Crystal & Method & Remark & Result \\
\hline
orthorhombic BeSiN$_{2}$ (120)/hexagonal BaAgP (10-12) interface & r2SCAN+rVV10 & - & ideal work of separation (W$_{sep}$) 1.83 J/m2; d$_{min}$ (film–substrate) 2.28 Å; interfacial dipole 1.65 eV \\
orthorhombic Zn$_{2}$PN$_{3}$ (100) covered by tetragonal BaCu$_{2}$O$_{2}$ (100) & r2SCAN+rVV10 with HSE06 band edges & - & valence-band offset (BaCu$_{2}$O$_{2}$ minus Zn$_{2}$PN$_{3}$) 0.11 eV; conduction-band offset (BaCu$_{2}$O$_{2}$ minus Zn$_{2}$PN$_{3}$) -1.52 eV \\
crystalline HfTi on amorphous Al2O3 with 2 O/nm² between them & r2SCAN meta-GGA & a learned potential made the glass & electrode work function (WF) after interface cleavage 4.025 eV; rigid work of separation 3.280 J/m2 \\
interface of In$_{x}$Ga$_{1-x}$P (x = 0.9375) with In$_{x}$Ga$_{1-x}$P (x = 0.8125) on a (110) InP substrate & HSE06+SOC & - & conduction-band offset (In$_{0.8125}$Ga$_{0.1875}$P minus In$_{0.9375}$Ga$_{0.0625}$P) -0.002 eV; valence-band offset (In$_{0.9375}$Ga$_{0.0625}$P minus In$_{0.8125}$Ga$_{0.1875}$P) -0.039 eV; calculated energy gap of In$_{0.9375}$Ga$_{0.0625}$P 1.351 eV; calculated energy gap of In$_{0.8125}$Ga$_{0.1875}$P 1.310 eV \\
hexagonal Ti$_{2}$AlN (0001)/tetragonal NbAs (101) interface & r2SCAN+rVV10 & - & ideal work of separation (W$_{sep}$) 4.00 J/m2; d$_{min}$ (film–substrate) 2.38 Å; ΔΦ (Ti$_{2}$AlN relative to NbAs) 0.44 eV \\
cubic HfO$_{2}$ (111) covered by trigonal SnS$_{2}$ (0001) & r2SCAN+rVV10 with HSE06 band edges & - & valence-band offset (SnS$_{2}$ minus HfO$_{2}$) 0.11 eV; conduction-band offset (SnS$_{2}$ minus HfO$_{2}$) -3.04 eV \\
tetragonal InGaP$_{2}$ (112) [zincblende (110)] covered by cubic AlAs (110), fit 4 & r2SCAN+rVV10 & this method missed its lab check & valence-band offset (AlAs minus InGaP$_{2}$) -0.19 eV; conduction-band offset (AlAs minus InGaP$_{2}$) 0.10 eV \\
interface of Ba$_{x}$Sr$_{1-x}$GeO$_{3}$ (x = 0.5) with LaScO$_{3}$ on a (001) YScO$_{3}$ substrate & a dielectric-dependent hybrid+SOC & - & valence-band offset (Ba$_{0.5}$Sr$_{0.5}$GeO$_{3}$ minus LaScO$_{3}$) 0.067 eV; calculated energy gap of Ba$_{0.5}$Sr$_{0.5}$GeO$_{3}$ 1.152 eV; calculated energy gap of LaScO$_{3}$ 6.212 eV \\